At the r²SCAN level, Cr₂CSn [P6₃/mmc] (on the lattice of V2CSn) shows a density of states within about 0.2 eV of the Fermi level of 0.601 states/eV per atom, a spin polarisation near the Fermi level of 51.67 % and a largest spin moment on one atom of 2.428 μB.

At the r2SCAN+SOC level, GeSi₃C₃Sn [R3m] shows a density of states within about 0.2 eV of the Fermi level of 0.114 states/eV per atom.

At the vdW-DF2 level, MnP-type PtGe [Pnma] (+1.5% biaxial strain in the (100) plane) shows a density of states within about 0.2 eV of the Fermi level of 0.413 states/eV per atom, an energy relative to the unstrained cell of 2.467 meV/atom and a mean in-plane stress, positive in tension of 1.191 GPa.

At the r²SCAN level, AlNiP [I4/mmm] shows a density of states within about 0.2 eV of the Fermi level of 0.388 states/eV per atom, a Drude plasma energy (mean over directions) of 5.167 eV, a Drude plasma energy (in the basal plane) of 5.537 eV, a Drude plasma energy (along c) of 4.331 eV, a resistivity times mean free path, ρλ (mean over directions) of 11.59 10⁻¹⁶ Ω m² and a resistivity times mean free path, ρλ (in the basal plane) of 10.68 10⁻¹⁶ Ω m².

At the HSE level, Fe₂RuCd₃ [P4/mmm] shows a density of states within about 0.2 eV of the Fermi level of 0.294 states/eV per atom, a spin polarisation near the Fermi level of -10.07 % and a largest spin moment on one atom of 3.122 μB.

At the rev-vdW-DF2 level, CoIrGe2Si2 [R-3m] shows a density of states within about 0.2 eV of the Fermi level of 0.394 states/eV per atom.

According to GGA-PBEsol, B₄AlSb₃As₂ [Imm2] (+2.25% uniaxial strain along [001]) has a density of states within about 0.2 eV of the Fermi level of 0.109 states/eV per atom, an energy relative to the unstrained cell of 3.603 meV/atom and a uniaxial stress, positive in tension of 2.874 GPa.

At the r2SCAN-L level, CdYSn2 [P4/mmm] shows a density of states within about 0.2 eV of the Fermi level of 0.437 states/eV per atom and a mean Fermi velocity of 7.473 10⁵ m/s.

At the r2SCAN+rVV10 level, LaNi₄Zn₂ [I4/mmm] shows a density of states within about 0.2 eV of the Fermi level of 0.671 states/eV per atom.

According to HSE, PtAu5 [C2/m] (at 8 GPa) has a density of states within about 0.2 eV of the Fermi level of 0.253 states/eV per atom.

At the HSE level, CaYB2O6 [R-3] (on the lattice of BaYB2O6) (remark: doubtful: the average over energy may be far from the value at the Fermi level itself, and can even change the other way) shows a density of states within about 0.2 eV of the Fermi level of 0.636 states/eV per atom.

According to GGA-PBEsol, TiNbMoGa [P4mm] has a density of states within about 0.2 eV of the Fermi level of 0.432 states/eV per atom, a mean Fermi velocity of 3.318 10⁵ m/s, a shear modulus (Hill average) of 79.32 GPa, a Young's modulus (Hill average) of 206.7 GPa, an elastic constant C11 of 285.7 GPa and an elastic constant C12 of 127.1 GPa.

According to r²SCAN, Ti2HfZn [I4/mmm] (on the lattice of Ti2NbZn) has a density of states within about 0.2 eV of the Fermi level of 0.775 states/eV per atom, a mean Fermi velocity of 2.395 10⁵ m/s, a Drude plasma energy (mean over directions) of 2.717 eV, a Drude plasma energy (in the basal plane) of 2.722 eV, a Drude plasma energy (along c) of 2.707 eV and a resistivity times mean free path, ρλ (mean over directions) of 22.88 10⁻¹⁶ Ω m².

At the LDA level, Pb₂CuS₃ [Immm] shows a density of states within about 0.2 eV of the Fermi level of 0.187 states/eV per atom.

At the HSE level, ordered In₀.₇₅Ga₀.₂₅ [Pm3̄m] shows a density of states within about 0.2 eV of the Fermi level of 0.467 states/eV per atom.

At the v2-sregTM level, V₂Fe₃Al [P4/mmm] shows a density of states within about 0.2 eV of the Fermi level of 0.685 states/eV per atom, a spin polarisation near the Fermi level of 64.81 % and a largest spin moment on one atom of 1.210 μB.